* gas-phase dissociative ionization e⁻ + HfMe(NMe2) → HfMe + NMe2⁺ + 2 e⁻: CCSD(T)//ωB97X-D3(BJ) (remark: not checked against measurements; the spin-orbit correction may lower a closed shell slightly too much; a ground state's spin is unsure; the ion is taken intact, though it has a lower isomer) thermochemical threshold energy at 0 K 13.04 eV
* gas-phase ion-pair formation e⁻ + TiCl(OMe)2 → Ti(OMe)2⁺ + Cl⁻ + e⁻: r2SCAN-D4//ωB97X-D3(BJ) (remark: not checked against measurements) thermochemical threshold energy at 0 K 7.78 eV
* gas-phase ion-pair formation e⁻ + CH2=CMeCOOMe → CH3C(CH2)CO⁺ + OCH3⁻ + e⁻, parent molecule: methyl methacrylate: CCSD(T)//ωB97X-D3(BJ) (remark: not checked against measurements) thermochemical threshold energy at 0 K 9.40 eV
* the gas-phase dissociative ionization e⁻ + B(SiMe3)Cl2 → BCl2 + SiMe3⁺ + 2 e⁻: B2GP-PLYP-D3(BJ)//ωB97X-D3(BJ) (remark: not checked against measurements) thermochemical threshold energy at 0 K 9.96 eV
* dissociation of an isolated ZrCl(OH)2 molecule into Zr(OH)2 and Cl⁻ upon capture of a free electron: r2SCAN-D4//ωB97X-D3(BJ) (remark: not checked against measurements; a ground state's spin is unsure) thermochemical threshold energy at 0 K 1.89 eV
* dissociation of an isolated RuOBr4 molecule into RuBr4 and O⁻ upon capture of a free electron: r2SCAN-D4//ωB97X-D3(BJ) (remark: not checked against measurements) thermochemical threshold energy at 0 K 2.15 eV
* dissociative electron ionisation of an isolated MoHF2 molecule giving neutral MoF2, H⁺ and 2 outgoing electrons: r2SCAN-D4//ωB97X-D3(BJ) (remark: not checked against measurements) thermochemical threshold energy at 0 K 16.26 eV
* Cl⁻ formation from gaseous AlCl2(NiPr2) by electron-induced ion-pair dissociation, leaving AlCl(NiPr2)⁺: B2GP-PLYP-D3(BJ)//ωB97X-D3(BJ) (remark: not checked against measurements) thermochemical threshold energy at 0 K 7.76 eV
* gas-phase ion-pair process e⁻ + GaH2(OH) → GaH2⁺ + OH⁻ + e⁻: ωB97M-V//ωB97X-D3(BJ) (remark: not checked against measurements) thermochemical threshold energy at 0 K 9.81 eV
* gas-phase dissociative electron attachment e⁻ + PtMe3 → PtMe2 + CH3⁻: CCSD(T)//ωB97X-D3(BJ) (remark: not checked against measurements) thermochemical threshold energy at 0 K 1.14 eV
* gas-phase dissociative electron attachment e⁻ + BMe2(OEt) → BMe(OEt) + CH3⁻: ωB97M-V//ωB97X-D3(BJ) (remark: not checked against measurements) thermochemical threshold energy at 0 K 4.39 eV
* gas-phase dissociative ionization e⁻ + SnMeI2 → SnMeI + I⁺ + 2 e⁻: ωB97M-V//ωB97X-D3(BJ) (remark: not checked against measurements) thermochemical threshold energy at 0 K 11.67 eV
* F⁻ formation from gaseous TaF2 by electron-induced ion-pair dissociation, leaving TaF⁺: PBE0-D3(BJ)//ωB97X-D3(BJ) (remark: not checked against measurements; a ground state's spin is unsure) thermochemical threshold energy at 0 K 10.88 eV
* the gas-phase dissociative ionization e⁻ + CuCl(PMe3) → CuCl + PMe3⁺ + 2 e⁻: r2SCAN-D4//ωB97X-D3(BJ) (remark: not checked against measurements) thermochemical threshold energy at 0 K 10.13 eV
* gas-phase ion-pair formation e⁻ + B(NMe3) → B⁻ + NMe3⁺ + e⁻: CCSD(T)//ωB97X-D3(BJ) (remark: not checked against measurements) thermochemical threshold energy at 0 K 8.48 eV
* gas-phase dissociative ionization e⁻ + C6H5Br → Ph + Br⁺ + 2 e⁻, parent molecule: bromobenzene: PBE0-D3(BJ)//ωB97X-D3(BJ) thermochemical threshold energy at 0 K 15.23 eV
* dissociation of an isolated VF3 molecule into VF2 and F⁻ upon capture of a free electron: PBE0-D3(BJ)//ωB97X-D3(BJ) (remark: not checked against measurements) thermochemical threshold energy at 0 K 1.83 eV
* the gas-phase dissociative electron attachment e⁻ + Mo(iPr)Cl5 → MoCl5⁻ + iPr: PBE0-D3(BJ)//ωB97X-D3(BJ) (remark: not checked against measurements) thermochemical threshold energy at 0 K -3.67 eV
* the gas-phase dissociative electron attachment e⁻ + CF3CH=CF2 → CF3CHCF⁻ + F, parent molecule: 1,1,3,3,3-pentafluoropropene: PBE0-D3(BJ)//ωB97X-D3(BJ) (remark: not checked against measurements) thermochemical threshold energy at 0 K 3.24 eV
* gas-phase dissociative electron attachment e⁻ + AlCl2(NEtMe) → AlCl(NEtMe) + Cl⁻: r2SCAN-D4//ωB97X-D3(BJ) (remark: not checked against measurements) thermochemical threshold energy at 0 K 1.42 eV
* the gas-phase dissociative ionization e⁻ + GeF4(OMe2) → GeF4⁺ + Me2O + 2 e⁻: ωB97M-V//ωB97X-D3(BJ) (remark: not checked against measurements) thermochemical threshold energy at 0 K 15.17 eV
* OH⁻ + SnH3 fragmentation channel in DEA to gaseous SnH3(OH): r2SCAN-D4//ωB97X-D3(BJ) (remark: not checked against measurements) thermochemical threshold energy at 0 K 2.08 eV
* Cl⁻ formation from gaseous GeCl2Br2 by electron-induced ion-pair dissociation, leaving GeClBr2⁺: PBE0-D3(BJ)//ωB97X-D3(BJ) (remark: not checked against measurements) thermochemical threshold energy at 0 K 8.36 eV
* gas-phase dissociative ionization e⁻ + GeH3(OiPr) → GeH2(OiPr) + H⁺ + 2 e⁻: PBE0-D3(BJ)//ωB97X-D3(BJ) (remark: not checked against measurements) thermochemical threshold energy at 0 K 16.98 eV
* dissociation of an isolated ZrO(OH) molecule into Zr(OH) and O⁻ upon capture of a free electron: B2GP-PLYP-D3(BJ)//ωB97X-D3(BJ) (remark: not checked against measurements; spin-contaminated) thermochemical threshold energy at 0 K 6.47 eV
* the gas-phase dissociative ionization e⁻ + ReO2Cl → ReOCl⁺ + O + 2 e⁻: r2SCAN-D4//ωB97X-D3(BJ) (remark: not checked against measurements) thermochemical threshold energy at 0 K 15.85 eV
* dissociative electron capture by gaseous Pt(C2H4)(CO)3 to form the Pt(C2H4)(CO)2⁻ anion and neutral CO: r2SCAN-D4//ωB97X-D3(BJ) (remark: not checked against measurements) thermochemical threshold energy at 0 K -0.24 eV
* gas-phase dissociative electron attachment e⁻ + Si(OH)(OEt)3 → Si(OEt)3⁻ + OH: PBE0-D3(BJ)//ωB97X-D3(BJ) (remark: not checked against measurements) thermochemical threshold energy at 0 K 4.30 eV
* the gas-phase dissociative ionization e⁻ + SiMe2Br → SiMeBr + CH3⁺ + 2 e⁻: PBE0-D3(BJ)//ωB97X-D3(BJ) (remark: not checked against measurements) thermochemical threshold energy at 0 K 12.52 eV
* dissociative electron ionisation of an isolated InBr3(CO) molecule into InBr3⁺, neutral CO and 2 outgoing electrons: PBE0-D3(BJ)//ωB97X-D3(BJ) (remark: not checked against measurements) thermochemical threshold energy at 0 K 10.33 eV
* gas-phase ion-pair formation e⁻ + RhCp(PMe3) → RhCp⁻ + PMe3⁺ + e⁻: ωB97M-V//ωB97X-D3(BJ) (remark: not checked against measurements; a ground state's spin is unsure) thermochemical threshold energy at 0 K 9.11 eV
* I⁻ formation from gaseous CHClI by electron-induced ion-pair dissociation, leaving CHCl⁺: ωB97M-V//ωB97X-D3(BJ) (remark: not checked against measurements) thermochemical threshold energy at 0 K 8.46 eV